Li3Lu2ScPt3Sn3 (Imm2, orthorhombic) was studied in r2SCAN+SOC (remark: doubtful), where its mean electron mass equals 1.24 m_e.

Within PBEsol, Zr2Fe2Sn (Cmmm) is found to have an energy of formation of -0.35 eV/atom.

ordered Mg0.25Cd0.25Zn0.5O (R3m, rhombohedral) was studied in PBEsol, where its energy of formation equals -1.62 eV/atom.

Within r2SCAN, BaPb3S4 (Cmmm) (remark: doubtful) is found to have a mean electronic relative permittivity of 9.862 and a long-wavelength refractive index (mean over directions) of 3.140.

LuAlBr4Cl2 (C2, monoclinic) was studied in optB88-vdW, where its volume equals 28.5 Å³/atom.

Within PBEsol, HfNi3 (Pm-3m, cubic) (on the lattice of HfIr3) (remark: without LO-TO splitting) is found to have a top optical phonon of 145 cm-1.

Within LDA, Pb3SnS2Se2 (Cmmm, orthorhombic) is found to have a shear modulus (Hill average) of 35.14 GPa, a Young's modulus (Hill average) of 88.64 GPa, a Poisson's ratio (Hill average) of 0.261, a longitudinal speed of sound in a polycrystal of 3.721 km/s, a transverse speed of sound in a polycrystal of 2.115 km/s and an elastic Debye temperature of 238.1 K.

Pb6CdTe7 (I4/mmm, tetragonal) was studied in MACE-MPA-0 (machine-learned potential), where its shear modulus (Hill average) equals 19.53 GPa, its Young's modulus (Hill average) equals 50.04 GPa, its elastic constant C11 equals 61.55 GPa, its elastic constant C12 equals 35.40 GPa, its elastic constant C13 equals 15.70 GPa and its elastic constant C33 equals 86.80 GPa.

Within r2SCAN, antiperovskite Mg3NBi is found to have a bulk modulus of 82 GPa.

Sc2Pt3Zn (P-3m1, trigonal) was studied in PBEsol, where its volume equals 16.2 Å³/atom.

Within PET-OMAD-S (machine-learned potential), AuCu4 (I4/m) is found to have a bulk modulus of 159 GPa.

Within PBEsol, ordered InBr0.6I0.4 (C2/m, monoclinic) is found to have an energy of formation of -0.62 eV/atom.